First-principles data

1. Li3NbO4 [P2/c, No. 13]: HSE06 heat of formation -2.6 eV per atom
2. Pb3Sn3S2Te4 [P4mm]: GGA-PBEsol heat of formation -0.3 eV per atom
3. Cd3Be2Se4Te [R3m, No. 160]: LDA (remark: doubtful: it includes the strain energy of another functional's geometry) heat of formation -0.4 eV per atom
4. Sr2LiAl7 [P-4m2, No. 115]: GGA-PBEsol heat of formation -0.2 eV per atom
5. BaZrHf2O7 [C2, No. 5]: SCAN+rVV10 heat of formation -3.7 eV per atom
6. Mg2Cd2S3Se [R-3m]: GGA-PBEsol heat of formation -1.0 eV per atom
7. BaZnPb2 [I4/mmm, No. 139]: r²SCAN heat of formation -0.3 eV per atom
8. Ca2IrPdZn [Imm2, No. 44]: GGA-PBEsol heat of formation -0.5 eV per atom
9. Sc6CuTeSe [P-62c]: r²SCAN heat of formation -0.8 eV per atom
10. Mg2Sc2Pd3Pt9 [Fmm2]: optB88-vdW (remark: doubtful: it includes the strain energy of another functional's geometry) heat of formation -0.8 eV per atom
11. ScCu4P2 [P42/mnm, No. 136]: r²SCAN heat of formation -0.5 eV per atom
12. Cu2BiInSe4 [I-42m, No. 121]: GGA-PBEsol heat of formation -0.3 eV per atom
13. Zr4CN3 [Cmmm]: GGA-PBEsol heat of formation -1.7 eV per atom
14. Ni2Pd2Si [Cmmm]: GGA-PBEsol heat of formation -0.3 eV per atom
15. CO2 [Fm-3m, No. 225]: MACE-MPA-0 (machine-learned potential) (remark: doubtful: it includes the strain energy of another functional's geometry) heat of formation 1.5 eV per atom
16. Cd4STe3 [P3m1]: PBEsol+D3(BJ) (remark: doubtful: it includes the strain energy of another functional's geometry) heat of formation -0.3 eV per atom
17. Ta8Sn [I4/mmm, No. 139]: OFR2 (remark: doubtful: it includes the strain energy of another functional's geometry) heat of formation 0.0 eV per atom
18. WNi3 [P63/mmc]: HSE06 (remark: doubtful: it includes the strain energy of another functional's geometry) heat of formation 0.1 eV per atom
19. In2PAs [P-3m1], P-3m1 order with 12% unlike pairs: PET-MAD-S 1.6 (machine-learned potential) heat of formation 0.0 eV per atom
20. Hf2Ni2Au [P4/mbm, No. 127]: GGA-PBEsol heat of formation -0.6 eV per atom
21. HfTiV2N4 [Pmm2, No. 25]: GGA-PBEsol heat of formation -1.5 eV per atom
22. ZrTiSe6 [P-1]: HSE06+D3(BJ) heat of formation -1.1 eV per atom
23. Cs3Ag2I [P4/mmm, No. 123]: HSE06 heat of formation -0.5 eV per atom
24. AgAu2PdIn2 [P3m1]: r²SCAN heat of formation -0.2 eV per atom
25. TaRuCuPt [Pmmm, No. 47]: r²SCAN heat of formation -0.4 eV per atom
26. Zr2Pt6B [Fm-3m]: LDA (remark: doubtful: it includes the strain energy of another functional's geometry) heat of formation -0.8 eV per atom
27. scheelite-type CaMoO4 [I41/a, No. 88]: WC (remark: doubtful: it includes the strain energy of another functional's geometry) heat of formation -2.6 eV per atom; vs experiment: formation enthalpy = -1541.4 kJ/mol (single crystal, 298 K)
28. CsAgC2 [P42/mmc, No. 131]: LDA (remark: doubtful: it relaxed to a cell whose proportions differ from the given one's by over 8%) heat of formation 0.5 eV per atom
29. Hg3GeO4 [P1]: SevenNet-0 (machine-learned potential) heat of formation -0.8 eV per atom
30. In5AlN3Sb3 [P3m1, No. 156]: PET-OMAD-S (machine-learned potential) heat of formation 0.1 eV per atom
31. C4H20B4Cl2P2O6 [P-1, No. 2]: rVV10 heat of formation -0.8 eV per atom
32. NiPdIn2 [Pmm2]: SevenNet-0 (machine-learned potential) heat of formation -0.3 eV per atom